{"formula": "tetragonal Hf5In", "sg": "No. 123", "case": "Zr dopant on a Hf site (Zr_Hf) (site 3 of 3), substitution level 1/20", "xc": "r²SCAN", "cell parameter a [Å]": 3.139, "c-axis lattice parameter [Å]": 13.59, "average nearest-neighbor distance at the 12-coordinate dopant site [Å]": 3.153, "per-atom volume change ΔV/V_0 [%]": 0.175}
{"formula": "monoclinic AgFeZr2F11", "sg": "No. 12", "case": "Hf dopant on a Zr site (Hf_Zr), substitution level 1/4", "xc": "r2SCAN+rVV10", "substitutional energy [eV]": -0.20}
{"formula": "2H-AgAlO2", "xc": "AM05", "calculated largest energy gap near the Fermi level [eV]": 1.499, "calculated E_gap (HOMO-LUMO) [eV]": 1.499, "lab value": "AgAlO2 (orthorhombic β, Pna21): band gap = 2.95 eV"}
{"formula": "orthorhombic CsTlCu2Cl4(100) slab", "sg": "No. 23", "case": "slab thickness = 11.1 Å", "xc": "HSE06", "CBM depth below vacuum [eV]": 2.45}